Computed values

compound & case & functional & remark & zirconium 3d5/2 core-level binding-energy shift relative to gas-phase CpZr(NMe2)3 Zr bonded to 3 N and 5 C [eV] \\
\hline
hydroxylated (001) surface of monoclinic HfO₂ with 7.6 bridging OH groups per nm² & Zr atom (in C11H24N3Zr; bonded to 3 N and 2 C, and to 2 O of the surface) of reacted ZrCp(NMe2)3 (turned into C11H24N3Zr (with H from the slab, on Hf and O)), 0.95 nm⁻² coverage & PBEsol ΔSCF on r2SCAN+rVV10 geometries & not checked against measurements; other products may be lower; less sure for a transition metal in a compound & 0.48 \\